Computed values

| Crystal | Symmetry | Case | experiment | Theory | Remark | Result |
|---|---|---|---|---|---|---|
| Nb2O5 | Pmmn | - | Nb2O5 (orthorhombic, Pbam): band gap 3.5 eV | PBE0@PBE | - | calculated direct gap E_g,dir 5.646 eV |
| NiCoSi₄ | R-3m, No. 166 | neutral Si vacancy (V_Si) (10-fold site), pure-element reservoirs, 24-atom supercell | - | PET-OMat-S (machine-learned potential) | - | formation energy E_f 1.96 eV |
| Janus SnSSe | P3m1 | sheet, 2 layers | - | PBE+D3(BJ) | - | cleaving energy 0.36 J/m2 |
| Mo2GeSi3 | Amm2 | (010) surface, 6.8 Å film | - | GGA-PBEsol | - | DOS near E_F (about ±0.2 eV) 0.625 states/eV per atom |
| rutile MnF₂ | P4₂/mnm, No. 136 | Se dopant on a F site (Se_F), substituted fraction x = 1/16 | - | GGA-PBEsol | doubtful | cell spin magnetic moment 0.157 μB; highest spin moment of any atom 4.538 μB |
| C15 Ir₂Y | - | - | - | r²SCAN | - | DOS near E_F (about ±0.4 eV) 0.683 states/eV per atom |
| ordered Cd₀.₅Hg₀.₅Se₀.₅Te₀.₅ | P3m1, No. 156 | neutral interstitial F (Fᵢ), periodic cell with 36 atoms | - | r²SCAN | - | maximum atomic displacement in the host lattice 0.397 Å |
| AlGa₂P₃ | I-4m2, No. 119 | (100) slab, film 5.8 angstroms in thickness | - | PBE+D3 | doubtful: it includes the strain energy of another functional's geometry | specific surface energy 1.04 J/m2 |
| B20 RhGe | P213 | As substituting for Ge, 1 in 16 | - | PET-MAD-S 1.6 (machine-learned potential) | - | ΔE_sub 0.39 eV |
| ordered W₀.₅Mo₀.₅STe | P-6m2, No. 187 | Cr dopant on a Mo site (Cr_Mo), -1.6% biaxial strain in the (0001) plane (indexed on the ordered cell), 1 in 4 | - | r2SCAN+rVV10 | doubtful | cell spin magnetic moment 0.478 μB; highest spin moment of any atom 1.854 μB |
| FeNiB2 | Pmc21 | (010) surface, 11.8 Å film | - | MACE-MPA-0 (machine-learned potential) | - | specific surface energy 2.29 J/m2 |
| ordered WTe₀.₇₅S₀.₂₅Se | Pm, No. 6 | - | - | rev-vdW-DF2 | - | WSSe–WTeSe mixing energy (Pm endmembers as reference) -2.397 meV per atom |